Density: theory against experiment

α-BiF3: calculated: GGA-PBE 9.135 g/cm³; r2SCAN+rVV10 9.61 g/cm³; r²SCAN 9.49 g/cm³ | experiment: 8.3 g/cm³ (cubic, 298 K); 8.73 g/cm³ (cubic D03 type)
CsIO3 (P21/m): calculated: r2SCANh 4.34 g/cm³ | experiment: 4.83 g/cm³ (monoclinic)
Pr2SnS5 (Pbam): calculated: GGA-PBE 5.15 g/cm³; r²SCAN 5.19 g/cm³ | experiment: 5.382 g/cm³ (orthorhombic, from X-ray cell)
K2TiO3 (Cmcm): calculated: GGA-PBE 2.94 g/cm³; r²SCAN 3.04 g/cm³; r2SCAN+U 3.03 g/cm³; HSE06 3.02 g/cm³; r2SCAN+rVV10 3.09 g/cm³ | experiment: 3.1 g/cm³
Na2Mg(CO3)2 (R-3): calculated: PBE0 2.73 g/cm³; HSE06 2.73 g/cm³; GGA-PBEsol 2.749 g/cm³; GGA-PBE 2.644 g/cm³; r²SCAN 2.77 g/cm³ | experiment: 2.729 g/cm³ (288 K); 2.737 g/cm³ (eitelite); 2.74 g/cm³ (eitelite)
CuSiO3·H2O (R-3): calculated: r²SCAN 3.3 g/cm³; r2SCAN+U 3.3 g/cm³ | experiment: 3.3 g/cm³ (dioptase); 3.31 g/cm³ (dioptase, single crystal, specific gravity); 3.29 g/cm³ (dioptase, specific gravity)
Cu12As4S13 tennantite: calculated: GGA-PBEsol 4.841 g/cm³; r²SCAN 4.7 g/cm³; r2SCAN+rVV10 4.78 g/cm³ | experiment: 4.641 g/cm³ (tennantite, 299 K, X-ray cell volume); 4.642 g/cm³ (tetrahedrite, 298 K, X-ray diffraction)
sulvanite Cu3VS4 (P-43m): calculated: GGA-PBE 3.83 g/cm³; r2SCANh 3.91 g/cm³; r²SCAN 3.95 g/cm³; GGA-PBEsol 4.044 g/cm³; r2SCAN+rVV10 4.04 g/cm³ | experiment: 3.86 g/cm³ (sulvanite); 4 g/cm³ (sulvanite, specific gravity)
K2CuSi4O10 (P21/m): calculated: r2SCAN+U 2.86 g/cm³; r²SCAN 2.86 g/cm³ | experiment: 2.86 g/cm³ (single crystal, measured density)
Cu3SbSe4 (I-42m): calculated: GGA-PBE 5.573 g/cm³; HSE06 5.68 g/cm³; r²SCAN 5.76 g/cm³; GGA-PBEsol 5.875 g/cm³; r2SCAN+rVV10 5.85 g/cm³ | experiment: 6 g/cm³ (298 K, pycnometric); 5.82 g/cm³ (permingeatite, calculated from X-ray cell); 5.77 g/cm³
TaBe2 (Fd-3m): calculated: r2SCAN+rVV10 9.63 g/cm³; r2SCAN-L 9.59 g/cm³; r²SCAN 9.59 g/cm³; GGA-PBE 9.53 g/cm³; GGA-PBEsol 9.74 g/cm³ | experiment: 8.95 g/cm³ (given as specific gravity); 9.577 g/cm³ (X-ray density)
α-NaVO3: calculated: GGA-PBE 2.73 g/cm³; r2SCAN+rVV10 3.01 g/cm³; r²SCAN 2.92 g/cm³; HSE06 2.83 g/cm³; GGA-PBEsol 2.873 g/cm³ | experiment: 2.91 g/cm³ (α, monoclinic, single crystal, calculated from measured cell, X-ray density)